Calculated properties

Task: estimate the DFT-HSE06 result for Mg4Pt4Zn3In [P-43m].
Answer: max. Γ phonon freq. (computed cell) 269.2 1/cm

Task: estimate the GFN1-xTB (tight binding) result for orthorhombic Ti<sub>3</sub>VN<sub>2</sub> [Imma, orthorhombic].
Answer: max. Γ phonon freq. (computed cell) 517.5 1/cm and energy relative to the composition-weighted average of Ti<sub>2</sub>N and V<sub>2</sub>N in their P42/mnm forms -449.1 meV atom⁻¹

Q: What does SevenNet-0 (machine-learned potential) give for orthorhombic Fe<sub>3</sub>Ga<sub>2</sub>Ge<sub>4</sub> [Cmcm, orthorhombic] (remark: doubtful: it relaxed to a cell whose proportions differ from the given one's by over 8%)?
A: The max. Γ phonon freq. (computed cell) is 241.1 1/cm.

Task: estimate the PET-OMAD-S (machine-learned potential) result for orthorhombic Ru<sub>2</sub>InPb<sub>3</sub> [Fmmm, orthorhombic].
Answer: max. Γ phonon freq. (computed cell) 191.9 1/cm

Task: estimate the optPBE-vdW result for orthorhombic Ba<sub>2</sub>LaAcO<sub>4</sub>I<sub>2</sub> [Amm2, orthorhombic].
Answer: max. Γ phonon freq. (computed cell) 533.2 1/cm and energy relative to the composition-weighted average of BaAcO<sub>2</sub>I and BaLaO<sub>2</sub>I in their I4mm forms -0.814 meV atom⁻¹

Q: What does SevenNet-0 (machine-learned potential) give for orthorhombic BaSrCa<sub>2</sub>Zn<sub>2</sub>N<sub>4</sub> [Amm2, orthorhombic]?
A: The max. Γ phonon freq. (computed cell) is 637.1 1/cm and the energy relative to the composition-weighted average of SrCaZnN<sub>2</sub> and BaCaZnN<sub>2</sub> in their I4mm forms is 11.09 meV atom⁻¹.

Task: estimate the MACE-MPA-0 (machine-learned potential) result for orthorhombic BaSr<sub>3</sub>Sb<sub>4</sub>O<sub>14</sub> [Amm2, orthorhombic].
Answer: max. Γ phonon freq. (computed cell) 735.3 1/cm

Q: What does PET-MAD-S 1.6 (machine-learned potential) give for monoclinic Ge<sub>2</sub>Sn<sub>4</sub>S<sub>4</sub>TeSe [Cm, monoclinic]?
A: The max. Γ phonon freq. (computed cell) is 248.4 1/cm.

Task: estimate the MACE-MPA-0 (machine-learned potential) result for tetragonal LuSbO<sub>4</sub> [P4/nbm, tetragonal].
Answer: max. Γ phonon freq. (computed cell) 705.5 1/cm

Task: estimate the MACE-MPA-0 (machine-learned potential) result for monoclinic HfZr<sub>7</sub>O<sub>4</sub> [Cm, monoclinic].
Answer: max. Γ phonon freq. (computed cell) 409.9 1/cm

Q: What does DFT-PBEsol give for orthorhombic MgGaAlO<sub>4</sub> [Imma, orthorhombic]?
A: The max. Γ phonon freq. (computed cell) is 709.7 1/cm.

Q: What does SevenNet-l3i5 (machine-learned potential) give for monoclinic TaNbSnO<sub>6</sub> [Cm, monoclinic]?
A: The max. Γ phonon freq. (computed cell) is 795.5 1/cm.

Q: What does DFT-PBEsol give for Au3TaS4 [P-43m]?
A: The max. Γ phonon freq. (computed cell) is 379.2 1/cm, the Poisson's ratio ν<sub>H</sub> in the Hill approximation is 0.285, the longitudinal wave velocity of the polycrystalline aggregate is 3.069 km/s, the polycrystalline shear wave velocity is 1.684 km/s and the elastic Debye temperature θ<sub>D</sub> is 190.7 K.

Q: What does DFT-r2SCAN give for triclinic Li<sub>4</sub>Ta<sub>7</sub>Nb<sub>5</sub>O<sub>32</sub> [P1, triclinic]?
A: The max. Γ phonon freq. (computed cell) is 920.1 1/cm and the energy relative to the composition-weighted average of LiNb<sub>3</sub>O<sub>8</sub> and LiTa<sub>3</sub>O<sub>8</sub> in their P21/c forms is -0.520 meV atom⁻¹.

Q: What does PET-OMat-S (machine-learned potential) give for orthorhombic ZrTi<sub>2</sub>Ir [Ama2, orthorhombic]?
A: The max. Γ phonon freq. (computed cell) is 312.1 1/cm.

Task: estimate the MACE-MPA-0 (machine-learned potential) result for tetragonal Mn<sub>2</sub>CuCoSe<sub>4</sub> [P-42m, tetragonal].
Answer: max. Γ phonon freq. (computed cell) 209.3 1/cm and energy relative to the composition-weighted average of Cu<sub>3</sub>CoSe<sub>4</sub> and Mn<sub>3</sub>CoSe<sub>4</sub> in their P-43m forms -30.20 meV atom⁻¹

Task: estimate the MACE-MPA-0 (machine-learned potential) result for monoclinic ZrNbO<sub>4</sub>F [C2/m, monoclinic].
Answer: max. Γ phonon freq. (computed cell) 918.8 1/cm

Q: What does EAM (force field) give for ZrTaAu8 [Cmmm] (remark: doubtful: it relaxed to a cell whose proportions differ from the given one's by over 8%)?
A: The max. Γ phonon freq. (computed cell) is 167.5 1/cm.

Task: estimate the SevenNet-0 (machine-learned potential) result for tetragonal HfSc<sub>7</sub>As<sub>4</sub> [I-42m, tetragonal].
Answer: max. Γ phonon freq. (computed cell) 224.2 1/cm and energy relative to the composition-weighted average of Sc<sub>2</sub>As and Hf<sub>2</sub>As in their P4/nmm forms -6.334 meV atom⁻¹

Task: estimate the SevenNet-0 (machine-learned potential) result for monoclinic LaBi<sub>3</sub>In<sub>4</sub>O<sub>12</sub> [Pm, monoclinic].
Answer: max. Γ phonon freq. (computed cell) 529.3 1/cm and energy relative to the composition-weighted average of LaInO<sub>3</sub> and BiInO<sub>3</sub> in their Pnma forms 5.898 meV atom⁻¹

Q: What does PET-OMat-S (machine-learned potential) give for Li2PbGeS2Se2 [P2]?
A: The max. Γ phonon freq. (computed cell) is 374.6 1/cm.

Task: estimate the PET-OMat-S (machine-learned potential) result for hexagonal In<sub>2</sub>BiSb<sub>3</sub> [P-6m2, hexagonal].
Answer: max. Γ phonon freq. (computed cell) 98.46 1/cm

Task: estimate the MACE-MPA-0 (machine-learned potential) result for monoclinic Zr<sub>2</sub>Nb<sub>9</sub> [C2/m, monoclinic].
Answer: max. Γ phonon freq. (computed cell) 186.2 1/cm

Q: What does MACE-MPA-0+D3(BJ) (machine-learned potential) give for monoclinic Cd<sub>5</sub>Hg<sub>7</sub>S<sub>12</sub> [Pm, monoclinic]?
A: The max. Γ phonon freq. (computed cell) is 282.4 1/cm and the energy relative to the composition-weighted average of CdS and HgS in their R3m forms is 2.807 meV atom⁻¹.